Simulation summary

Crystal & Symmetry & System & Method & Remark & Result \\
\hline
C11b Cr2Al & I4/mmm & at 6 GPa & HSEsol & - & computed band gap 0.0 eV \\
calcium pyroniobate & #12 & - & PBEsol & doubtful & mean electron mass 2.36 m_e \\